First-principles data

r2SCAN ΔSCF on r2SCAN+rVV10 geometries predicts that a C atom (bonded to 3 H and O) of intact adsorbed MeOH on unpassivated Si(111) surface in the 2×2 adatom–rest-atom structure (0.65 nm⁻² coverage) (remark: not checked against measurements; the real surface's full reconstruction is left out) has an initial-state part of the C 1s shift (relative to C bonded to 3 H and O in gaseous MeOH) of 2.25 eV.

r2SCAN ΔSCF on r2SCAN+rVV10 geometries predicts that a C atom (in C7H13HfN2; bonded to H, 2 C and Hf; one of 5 alike) of the adsorbed product of the step N-Hf(C5H5)(NMe2)2* + NH3 → N-Hf(C5H5)(NH2)(NMe2)* + HNMe2 (earlier: HfCp(NMe2)3 binds at N-H and loses NMe2 as HNMe2) on (0001) surface of β-Si3N4 with NH2 and NH coverages of 6.0 and 6.0 nm⁻² (0.67 nm⁻² coverage) (remark: not checked against measurements; the product may have lower forms) has an initial-state part of the C 1s shift (relative to C bonded to H, 2 C and Hf in gaseous HfCp(NMe2)3) of -0.25 eV.